First-principles data

Task: estimate the r2SCAN+rVV10 result for a single Co adatom on β-Si3N4(0001) with 6.0 Si-H and 6.0 NH per nm² (reacted surface configurations included) (remark: this method missed its lab check; it reacts with the surface, and a lower structure may well be missing).
Answer: energy gain on adsorption of an isolated atom, E(slab) + E(free atom) − E(adatom/slab) 1.78 eV